DFT results

Compound; Symmetry; Case; Functional; Remark; Result
GaNiPtSc(11-20) surface; P-6m2, no. 187; slab thickness = 10.4 Å; DFT (PBEsol); -; density of electronic states g(E) within roughly 0.2 eV on either side of the Fermi level 0.628 states/eV per atom
Y5AsSb4; I4/mmm; (100) surface, 8.6 Å film; DFT (LDA); -; density of electronic states g(E) within roughly 0.2 eV on either side of the Fermi level 0.249 states/eV per atom
CoRuTaZn(110) surface; F-43m, no. 216; slab thickness = 12.7 Å; r2SCAN+rVV10; -; density of electronic states g(E) within roughly 0.2 eV on either side of the Fermi level 0.504 states/eV per atom
CuIr2Sc3; P4/mmm, no. 123; -; DFT (LDA); -; density of electronic states g(E) within roughly 0.2 eV on either side of the Fermi level 0.460 states/eV per atom
Cu2Si2Y; -; (100)-oriented slab, thickness ~8 Å, Au replacing the outermost Cu atoms; DFT (LDA); -; density of electronic states g(E) within roughly 0.2 eV on either side of the Fermi level 0.464 states/eV per atom
Rh5Sn(010) surface; C2/m, no. 12; slab thickness = 5.8 Å; vdW-DF-cx; -; density of electronic states g(E) within roughly 0.2 eV on either side of the Fermi level 1.694 states/eV per atom
AgBaBi; P-6m2, no. 187; -; DFT (LDA); -; "density of electronic states g(E) within roughly 0.2 eV on either side of the Fermi level 0.166 states/eV per atom; average band velocity magnitude at E_F 2.933 10⁵ m/s"
Cu3Ni; -; (001)-oriented slab, thickness ≈ 13 Å, indexed as {10-10} in the underlying hexagonal cell, In substituted for the outermost Cu; DFT (PBEsol); -; density of electronic states g(E) within roughly 0.2 eV on either side of the Fermi level 0.493 states/eV per atom
Bi2Ni3Te2; -; (001)-oriented slab, thickness t ≈ 12 Å (ordered-cell indices), Sb substitution at the outermost Bi sites; DFT (PBEsol); -; density of electronic states g(E) within roughly 0.2 eV on either side of the Fermi level 0.622 states/eV per atom
BaGe2Sn2(100) surface; I4/mmm, no. 139; slab thickness = 4.9 Å; HSEsol; -; density of electronic states g(E) within roughly 0.2 eV on either side of the Fermi level 0.429 states/eV per atom
Ni3Ge; I4/mmm; (100) surface, 5.4 Å film; DFT (r2SCAN); -; density of electronic states g(E) within roughly 0.2 eV on either side of the Fermi level 1.135 states/eV per atom
GaSbSr(100) surface; Pnma, no. 62; slab thickness = 12.1 Å; hybrid DFT (HSE06); -; density of electronic states g(E) within roughly 0.2 eV on either side of the Fermi level 0.291 states/eV per atom
LaIr2PdAl4; R-3m; (10-10) surface, 6.1 Å film; DFT (PBEsol); -; density of electronic states g(E) within roughly 0.2 eV on either side of the Fermi level 0.585 states/eV per atom
Hf3MgN; Cmcm, no. 63; -; HSE12s; -; density of electronic states g(E) within roughly 0.2 eV on either side of the Fermi level 0.469 states/eV per atom
BaRhCu2; R3m; (11-20) surface, 6.4 Å film; r2SCAN+SOC; -; density of electronic states g(E) within roughly 0.2 eV on either side of the Fermi level 0.541 states/eV per atom
Cu5Sc6Zn(010) surface; Cmmm, no. 65; slab thickness = 13.7 Å; SG4; -; density of electronic states g(E) within roughly 0.2 eV on either side of the Fermi level 0.844 states/eV per atom
CsCl-type NpAs; Pm-3m; (110) surface, 14.6 Å film; MS-PBEl; -; "density of electronic states g(E) within roughly 0.2 eV on either side of the Fermi level 2.514 states/eV per atom; spin polarization near the Fermi level 94.30 %; maximum atom-resolved spin moment 3.966 μ_B"
Ir2MgSc3; P4/mmm, no. 123; -; DFT (PBEsol); -; "density of electronic states g(E) within roughly 0.2 eV on either side of the Fermi level 0.469 states/eV per atom; G_Hill 50.29 GPa; isotropic Young's modulus in the Voigt–Reuss–Hill (VRH) scheme 125.4 GPa; elastic stiffness c11 208.5 GPa; elastic stiffness c12 33.62 GPa; elastic stiffness c13 56.15 GPa"
Ni3WZn2(101) surface; P4/mmm, no. 123; slab thickness = 12.9 Å; DFT (r2SCAN); -; density of electronic states g(E) within roughly 0.2 eV on either side of the Fermi level 0.557 states/eV per atom
Nb2CuAl3; P63/mmc; (10-10) surface, 4.4 Å film; hybrid DFT (HSE06); -; density of electronic states g(E) within roughly 0.2 eV on either side of the Fermi level 0.678 states/eV per atom
Pd2Pt8Rh(100) surface; C2/m, no. 12; slab thickness = 6.8 Å; DFT (LDA); -; density of electronic states g(E) within roughly 0.2 eV on either side of the Fermi level 1.768 states/eV per atom
ordered LaGa0.8Al0.2; P4/mmm, no. 123; -; vdW-DF2; -; density of electronic states g(E) within roughly 0.2 eV on either side of the Fermi level 0.656 states/eV per atom
PtTa; Pmma, no. 51; -; MVS; -; "density of electronic states g(E) within roughly 0.2 eV on either side of the Fermi level 0.759 states/eV per atom; average band velocity magnitude at E_F 4.231 10⁵ m/s"
AsBiLa2(10-10) surface; R-3m, no. 166; slab thickness = 7.7 Å; hybrid DFT (HSE06); -; density of electronic states g(E) within roughly 0.2 eV on either side of the Fermi level 0.184 states/eV per atom
InNZr2(11-20) surface; R-3m, no. 166; slab thickness = 4.9 Å; hybrid DFT (HSE06); -; density of electronic states g(E) within roughly 0.2 eV on either side of the Fermi level 0.380 states/eV per atom
MoW5(110) surface; P4/mmm, no. 123; slab thickness = 6.7 Å; hybrid DFT (HSE06); doubtful; density of electronic states g(E) within roughly 0.2 eV on either side of the Fermi level 0.671 states/eV per atom
WAs2 (tungsten diarsenide); Cmc2_1, no. 36; -; rev-vdW-DF2; -; density of electronic states g(E) within roughly 0.2 eV on either side of the Fermi level 0.211 states/eV per atom
Cu8In(100) surface; I4/mmm, no. 139; slab thickness = 7.8 Å; DFT (r2SCAN); doubtful; density of electronic states g(E) within roughly 0.2 eV on either side of the Fermi level 0.267 states/eV per atom
As2CuHf6; P-62m, no. 189; -; v2-sregTM; -; density of electronic states g(E) within roughly 0.2 eV on either side of the Fermi level 0.694 states/eV per atom
BaLaSi2Zn2(11-20) surface; P-3m1, no. 164; slab thickness = 4.2 Å; DFT (r2SCAN); -; density of electronic states g(E) within roughly 0.2 eV on either side of the Fermi level 0.798 states/eV per atom
Mg4ZnIn5; P4/mmm; -; hybrid DFT (HSE06); doubtful; density of electronic states g(E) within roughly 0.2 eV on either side of the Fermi level 0.316 states/eV per atom
MoV(010) surface; Pmmn, no. 59; slab thickness = 13.0 Å; DFT (r2SCAN); -; density of electronic states g(E) within roughly 0.2 eV on either side of the Fermi level 0.934 states/eV per atom